DFT results

Compound & Case & Method & Remark & Integrated spin density summed over all Hf sites [electrons] & Integrated spin density summed over all O sites [electrons] & Integrated spin density summed over all S sites [electrons] \\
\hline
monoclinic HfO₂ & oxygen-site sulfur (SO), S = 1/2 center of charge +3 and roughly C1 symmetry, on the O site coordinated by 3 Hf at 2.08 Å on average & r²SCAN on HSE06 geometries & this charge is never the stable one & 0.04 & 0.48 & 0.48 \\